First-principles data

- an O vacancy with added H near the interface of amorphous HfO2 on amorphous SiO2 (model 2), 1.0 Å into the amorphous HfO2 from interface 1: TASK (remark: one site in one model; the passivant doesn't stay bonded at the defect; a nearby site is lower; a lower state of another sort isn't counted; its depth differs with its charge; the same calculation in HSE06 missed its lab check) E_t − E_v (+3/+1), a-HfO₂ 2.26 eV
- O vacancy with added H near the amorphous HfO₂/amorphous Al₂O₃ interface, within non-crystalline Al₂O₃, 5.0 Å from interface no. 1: HSE (remark: one site in one model; one charge is only metastable; the glass itself may hold the carrier; the passivant doesn't stay bonded at the defect; includes a wider rearrangement of the stack; an unsure charge correction; its depth differs with its charge; this method missed its lab check) E_t − E_v (+3/+2), a-HfO₂ 6.00 eV